First-principles data

According to PBEsol ΔSCF on r²SCAN+rVV10 geometries, a surface W atom (bonded to 10 W, and to 2 C and Ru of the adsorbate; 0.1 Å above the adsorbate-free surface's top heavy atom) beside intact adsorbed Ru(EtCp)2 on clean W(110) (at a coverage of 0.88/nm²) (remark: its lab check passed, but had no case like this; partly dissociated, with a bond stretched by over 18%) has a W 4f7/2 core-electron binding energy (CEBE) from EF on a scale anchored to one measured line of 31.41 eV and a W 4f7/2 BE shift from the substrate signal of 0.02 eV.